According to GGA-PBE, LaIr₂B₂ (space group Fddd) has a shear modulus of 54.3 GPa and an elastic modulus of 148 GPa.
According to r²SCAN, ZrIrSi (space group Pnma) has a shear modulus of 119.9 GPa and an elastic modulus of 303 GPa.
According to r²SCAN+rVV10, TlHgCl₃ (space group Pnma) has a shear modulus of 9 GPa and an elastic modulus of 23 GPa.
At the r²SCAN level, LiEuCdGe (space group F-43m) shows a shear modulus of 5 GPa and an elastic modulus of 15 GPa.
According to r²SCAN, Nb₂Ru (space group I4/mmm) has a shear modulus of 63.8 GPa and an elastic modulus of 175 GPa.
According to GGA-PBE, MgZr₃Cu₄ (space group Im-3m) has a shear modulus of 41 GPa and an elastic modulus of 109 GPa.
According to r²SCAN+U, CoO₂ (cobalt(IV) oxide) (space group Pnnm) has a shear modulus of 152 GPa and an elastic modulus of 378 GPa.
At the r²SCAN level, Nb₂CoRhB₂ (space group Pmc2₁) shows a shear modulus of 136 GPa and an elastic modulus of 348 GPa.
At the r²SCAN level, Gd4Pt3Bi4 (space group P-43m) shows a shear modulus of 39 GPa and an elastic modulus of 101 GPa.
At the r²SCAN level, ScCoAs (space group Pnma) (no spin) shows a shear modulus of 83 GPa and an elastic modulus of 211 GPa.
According to r²SCAN, YRhIn5 (space group P4/mmm) has a shear modulus of 38.9 GPa and an elastic modulus of 100 GPa.
According to r²SCAN+rVV10, CdSb₂O₆ (space group P-31m) has a shear modulus of 57 GPa and an elastic modulus of 149 GPa.
According to r²SCAN, Rh₄PbBiSb₂ (space group Pm) has a shear modulus of 47 GPa and an elastic modulus of 124 GPa.
According to r²SCAN+rVV10, Rb3PbSc2O4 (space group P1) has a shear modulus of 12 GPa and an elastic modulus of 31 GPa.
At the r²SCAN+rVV10 level, Rb₂HfI₆ (space group Fm-3m) shows a shear modulus of 7 GPa and an elastic modulus of 19 GPa.
At the r²SCAN+rVV10 level, AgBeBO3 (space group P1) shows a shear modulus of 39.4 GPa and an elastic modulus of 104 GPa.